HSE run on rocksalt MgO, Li_Mg-N_O associate, charge +1, spin 1/2, about C1 symmetry (remark: this charge is never the stable one) finished: total net spin on lithium atoms = 0.00 electrons, total net spin on magnesium atoms = 0.06 electrons, total net spin on nitrogen atoms = 0.72 electrons, total net spin on oxygen atoms = 0.23 electrons
ωB97M-V//r2SCAN+rVV10 run on H-terminated GaN(0001) apart from the reaction site, reaction H2O(g) + CH3* → OH* + CH4(g) (exchange with a surface group; the molecule's H atom bonds to the surface group's C atom, and the rest of the molecule stays on the surface) at a surface Ga atom, H on three top atoms in four, a neighbouring Ga bears H, 1.05 nm² cell (remark: not checked against measurements) finished: E_ads before reaction (negative = bound) = -1.39 eV, reaction energy ΔE, separated reactants → separated products = -0.55 eV, reaction energy from separated reactants to adsorbed products, before desorption = -0.96 eV, E_des (product) = 0.41 eV
r2SCAN + T-matrix run on ZB InP, point defect Hᵢ, charge +1 (remark: not checked against measurements; the defect's scattering is probably a little low; a charged defect's resonance can depend on the cell's size; rough, as an atom is too loosely held to be harmonic) finished: lowest phonon scattering resonance frequency (sharp or broad) from phase-shift analysis = 1.4 THz
r2SCAN+rVV10 run on O vacancy near the monoclinic-HfO₂(001)/amorphous-SiO₂ interface, 0.8 Å into the monoclinic HfO2 from interface 2, total charge 0, reaction: among the atoms of the O vacancy + H2, a step that forms Hf-H (remark: one path at one site in one model; a more direct path may be much lower; the start was held apart, and is no minimum; a doubtful saddle; no saddle lies above both ends; not checked against measurements) finished: activation barrier in the forward direction = 0.00 eV
PBEsol on HSE06 geometries run on zinc-blende GaAs [F-43m], O on As's site next to Si on As's site, charge -1, spin 1/2, about C1 symmetry, nucleus: O with 3 Ga at 1.98 to 2.04 Å, part of the defect, 3.05 Å from the atom with the most spin (remark: this charge is never the stable one) finished: isotropic ¹⁷O HFCC = -130 MHz, ¹⁷O dipolar hyperfine coupling T (A∥ = a_iso + 2T) = -5.17 MHz, eQV_zz/h at the ¹⁷O nucleus = 6.27 MHz, net spin within the atom's Voronoi cell = 0.080 electrons
HISS run on Mo_Si near the a-SiO₂/monolayer MoS₂ interface, 3.1 Å into the amorphous SiO2 from interface 2, at a site bonded to 4 O (remark: one site in one model; includes a wider rearrangement of the stack; the same calculation in HSE06 missed its lab check) finished: Fermi level at the +1/0 charge-state crossover, relative to the monolayer MoS₂ VBM = 0.18 eV
HSE run on interstitial H in non-crystalline In-Si oxide of metal ratio In:Si = 5:1, 155-atom sample no. 3, Fermi level at the conduction band minimum, against ½H2 (remark: a learned potential made the glass; not checked against measurements) finished: formation energy at the most stable site in charge state +1 = -1.34 eV, formation energy at the energetically preferred site for net charge -1, taking only the hydride form for the -1 state = 0.23 eV
HSE run on C on Si's site near the interface of SiO2 on 4H-SiC(11-20), 2.1 Å into the amorphous SiO2 from interface 2, at a site bonded to 4 O (remark: one site in one model; involves a charge that breaks a bond of the interface's own; this method missed its lab check) finished: isotropic C-13 HFC of the atom with the most spin, q = -1 = 65.7 MHz
r2SCAN on HSE06 geometries run on monoclinic ZrO₂, Ge_Zr-Va_O associate, charge +1, spin 1/2, on the O site with 3 Zr at a mean 2.09 Å, about C1 symmetry, nucleus: O with 3 Zr at 2.10 to 2.20 Å, 2.45 Å from the atom with the most spin (remark: this charge is never the stable one; in a test radical the isotropic part was over 25% off the all-electron value) finished: isotropic ¹⁷O HFCC = -25.1 MHz, ¹⁷O dipolar hyperfine coupling T (A∥ = a_iso + 2T) = -6.39 MHz
r2SCAN+rVV10//rev-vdW-DF2 run on CH₃OH(ads) → CH₂OH(ads) + H(ads) on Ru(10-15) with 1.2 nm⁻² of preadsorbed 2,4-dimethylpentadienyl, 1.69 nm² cell, dmpd: 2,4-dimethylpentadienyl (remark: the same calculation in rev-vdW-DF2 missed its lab check on clean surfaces' barriers; the clean surface's cell may differ in width) finished: change in transition-state energy from the clean surface, with both energies relative to the gas = 0.27 eV
r²SCAN run on interstitial H near the interface of Al2SiO5 on GaN(0001), 2.8 Å into the amorphous Al2SiO5 from interface 2, the N face, (000-1), of GaN against Al2SiO5, bonded to 1 O at charge +1, bonded to 1 Al at charge -1, Fermi level at the VBM of GaN, against H2 molecules (remark: one site in one model; not checked against measurements) finished: formation energy, charge state +1 = -1.74 eV, formation energy, charge state 0 = 2.26 eV
ωB97X-D3(BJ) run on intermediate in the gas-phase ligand metathesis Ti(CH₃)₂Br₂ + Al(CH₃)₃ → Ti(CH₃)₃Br + Al(CH₃)₂Br, singlet, with both the old and the new bonds finished: relative entropy at 298 K and 1 bar (vs. separated reactants) = -194.4 J/(mol K), r_Ti–Al (extra reactant–reactant bond) = 2.76 Å, Mayer bond order of the extra titanium–aluminum bond connecting the two reactant fragments = 0.18, r_Ti–C (extra reactant–reactant bond) = 2.90 Å, Mayer bond order of the extra titanium–carbon bond connecting the two reactant fragments = 0.15, Hirshfeld charge of the first reactant fragment = -0.03 e
rev-vdW-DF2 run on Mo(110), with half a layer of O in threefold hollows (2×1), band of the antisymmetric Mo-N stretch of NH bonded to two Mo and N (mixed with the skeletal bend at NH bonded to two Mo and N; one mode per cell) at the reacting site after the step N2H4 → NHNH2* + H* (N2H4 dissociates at a bond to H), 1.1 nm² cell (remark: the product may have lower forms) finished: ⟨d⟩ of the stretching bonds = 2.144 Å
transition-state theory on rev-vdW-DF2//r2SCAN+rVV10 run on hydroxylated anatase TiO₂(001) with 4.7 terminal OH/nm², reaction O-H* + O-TiF3* → (O)2TiF2* + HF (later ligand exchange; following O-H* + TiF4 → O-TiF3* + HF; the grafted Ti is bonded to one O and one OH of the surface), 1.28 nm² cell (remark: r2SCAN+rVV10 missed its lab check on barriers; the products lie above the transition state) finished: log10 of the rate constant in s⁻¹ at 100 °C = 5.9, log10 of the rate constant in s⁻¹ at 200 °C = 7.4, log10 of the rate constant in s⁻¹ at 300 °C = 8.4, log10 of the rate constant in s⁻¹ at 400 °C = 9.1
r2SCAN+rVV10 with HSE06 band edges run on cristobalite-like GeSe₂ [I-42d, no. 122], point defect Taᵢ (remark: a lower state may be missing; spin-orbit coupling matters here, and is left out; less sure for a partly filled d or f shell; a charge may not be stable; an unsure finite-size correction) finished: trap level Et − Ev (3+/2+) = 0.16 eV, trap depth Ec − Et (3+/2+) = 2.22 eV
rev-vdW-DF2 run on Si₂Cl₆ adsorbed on (100)-oriented, Co/Si-terminated CoSi after prior adsorption of 3.4 CO per nm², 1.17 nm² cell finished: shortest Cl–Co bond length between adsorbate and surface = 2.35 Å, shortest Si–Co bond length between adsorbate and surface = 2.30 Å, shortest adsorbate-surface Si-Si bond length = 2.83 Å, d_max(Cl-Si) within the adsorbate = 2.42 Å, d_Si–Si of the adsorbed species = 2.38 Å
harmonic transition-state theory on r2SCAN+rVV10//rev-vdW-DF2 run on reaction Ni(tmeda)Cl2* → Ni(CH3N(CH3)CH2CHN(CH3)CH3)Cl2* + H* on Ni/Si-terminated NiSi(010) (axes b < a < c), tmeda: tetramethylethylenediamine (remark: the same calculation in rev-vdW-DF2 missed its lab check on barriers; the surface itself rearranges; may be bound too weakly, as this method favours another spin; the path may rise further; a lower path, on which other bonds change too, may exist; it probably has a faster way to split; only an estimate, as no saddle converged; further bonds break past the saddle) finished: log10 of the forward rate constant in s⁻¹ at 200 °C = -2.4, log10 of the forward rate constant in s⁻¹ at 300 °C = 0.3, log10 of the forward rate constant in s⁻¹ at 400 °C = 2.2, log10 kb (s⁻¹ per site, unit coverages) at 300 °C = -4.6, log10 of the fraction of gas-phase collisions with the surface that lead to reaction at 300 °C = 0.0
B3LYP-D4/C-PCM with 12 explicit outer waters run on aqueous [Zr(H3SiO4)2(H2O)6]²⁺, dodecahedral, singlet, ligand bound by 2 O, protonated at O ×6; ligand, in any protonation state: silicate finished: Zr–O(ligand) distance (mean) = 2.036 Å, mean Zr–O(water) bond distance = 2.314 Å, hydrogen-bond number NHB (donor: solute, acceptor: outer waters) = 15, no. of H-bonds accepted from outer H₂O = 3
r²SCAN run on the Σ7 (321)[-111] symmetric tilt grain boundary in fcc Cu, pulled along its normal at 0 K with the lateral lattice held, 50-site bicrystal 4.4 Å across at its narrowest with boundaries 12 Å apart, 450 eV cutoff, strain counted from the clean bicrystal's length, tension positive finished: tensile stress at 0% strain = -0.3 GPa, tensile stress at 3% strain = 5.4 GPa, tensile stress at 6% strain = 9.7 GPa, tensile stress at 9% strain = 13.0 GPa, tensile stress at 12% strain = 15.2 GPa, tensile stress at 13.5% strain = 15.6 GPa
r²SCAN run on Al_Si at the coincidence-site interface between C54 TiSi₂(001) and bcc-Ta(110), most stable site, one solute atom per 1.18 nm², matched at 6:15 surface cells, rotated by 10.7°, Ta strained by 1.6% and 0.2%, with a the shortest axis and c the longest (remark: an idealized interface, with no sites tried inside the Ta) finished: shortest Al-Si distance from the solute = 2.53 Å, shortest Al-Ti distance from the solute = 2.78 Å, net Bader charge of the Al solute = 1.10 e, Voronoi atomic volume of segregated Al = 15.4 Å³
PBEsol on rescaled r2SCAN geometries run on cubic TaN [Fm-3m, no. 225], isolated 1.1 nm thick (100) slab, 5 atomic layers, 300 K, current along [011] (remark: not checked against measurements) finished: ballistic conductance per unit width at E − EF = -0.2 eV = 16.2 G₀/nm, ballistic conductance per unit width at E − EF = -0.1 eV = 16.3 G₀/nm, ballistic conductance per unit width at E − EF = +0.1 eV = 16.8 G₀/nm, ballistic conductance per unit width at E − EF = +0.2 eV = 16.5 G₀/nm
PBEsol on HSE06 geometries run on α-quartz GeO2 [P3121], Ti on Ge's site, charge +1, spin 1/2, about C1 symmetry, nucleus: Ti with 4 O at 1.76 to 1.99 Å, part of the defect, 1.99 Å from the atom with the most spin (remark: transition-metal guests' couplings missed their lab check; a lower, rearranged state exists; the orbital term is left out, and may be large) finished: A_dip(⁴⁷Ti) (A∥ = A_iso + 2A_dip) = -0.18 MHz
r2SCAN on HSE06 geometries run on alpha-quartz SiO2 [P3221], Hf on Si's site next to interstitial Cu, charge 0, spin 1/2, about C1 symmetry, nucleus: Cu with 2 O at 2.14 to 2.17 Å and 1 Hf at 2.61 Å, part of the defect and with the most spin (remark: this charge is never the stable one) finished: net spin within the atom's Voronoi cell = 0.442 electrons
finite-field PBEsol run on hydroxyl-covered (0001) facet of hexagonal-phase La₂O₃ (10.0 OH/nm²), those unreacted O-H bonds that were held in place (10 per cell) around the step O-H* + SiMe3(NMe2) → O-SiMe3* + HNMe2, 1.2 nm² cell (remark: not checked against measurements; one of several forms of this termination; each bond is taken as a local mode) finished: total integrated IR intensity of their stretching bands before the step (out-of-plane polarization) = 68 km/mol